DFT results

With GGA-PBEsol, we obtain for a neutral Al-on-Ga antisite (site 2 of 2) in Ga3AlN2P2 in Amm2 (32-atom cell) a computed gap between filled and empty levels of 0.000 eV.
Calculations on the (100) facet of LiInS$_{2}$ in Pna2$_{1}$ (6.9 Å film) with HSE yield an electron affinity of 3.76 eV.